When ZB Zn0.67Mg0.33O containing aluminum dopants on 8.33% of cation sites and compensating cation vacancies at a site fraction of 4.17% (cell and ions relaxed to zero stress, single Zn26Mg16Al4O48 SQS cell) is calculated with r2SCAN+rVV10, the effective coordination number of O is 3.7 and the mean bond length of O is 1.938 Å. When yttrium and niobium co-doped o-HfO2 (Pbcn), dopant contents 6.25% Y and 6.25% Nb of cation sites (polar-phase (001) in-plane lattice, ε_∥ = -2%, this phase in its lowest-energy epitaxial orientation, single quasirandom Hf28Y2Nb2O64 supercell) is calculated with r2SCAN+rVV10, the effective coordination number of O is 2.8 and the mean bond length of O is 2.072 Å. We ran r2SCAN+rVV10 on polar o-Hf0.5Zr0.5O2 with 6.25% of the cations replaced by Sn (polar-phase (111) in-plane lattice, ε_∥ = 0%, this phase in its lowest-energy epitaxial orientation, single quasirandom Hf15Zr15Sn2O64 supercell) and found that its effective coordination number of O is 3.4 and its mean bond length of O is 2.136 Å. When polar o-Hf0.5Zr0.5O2 with 12.5% of the cations replaced by Ti (polar-phase (001) in-plane lattice, ε_∥ = +2%, this phase in its lowest-energy epitaxial orientation, single quasirandom Hf14Zr14Ti4O64 supercell) is calculated with r2SCAN+rVV10, the effective coordination number of O is 3.2 and the mean bond length of O is 2.111 Å. We ran r2SCAN+rVV10 on the tetragonal polymorph of HfO2 (P42/nmc) with 3.12% of its cation sites taken by Ca and 3.12% by W (cell and ions relaxed to zero stress, single Hf30CaWO64 SQS cell) and found that its effective coordination number of O is 3.2 and its mean bond length of O is 2.122 Å. When the antipolar Pbca phase of Hf0.75Zr0.25O2 with Al substituted on 6.25% of the cation sites and 1.56% of the O sites vacant for charge compensation (cell and ions relaxed to zero stress, single Hf23Zr7Al2O63 SQS cell) is calculated with r2SCAN+rVV10, the effective coordination number of O is 3.3 and the mean bond length of O is 2.114 Å. We ran r2SCAN+rVV10 on polar orthorhombic (Pca21) Hf0.25Zr0.75O2 with Mg on 3.12% of the cation sites and compensating vacancies on 1.56% of the O sites (stress-free, one quasi-random Zr24Hf7MgO63 cell) and found that its effective coordination number of O is 3.4 and its mean bond length of O is 2.138 Å.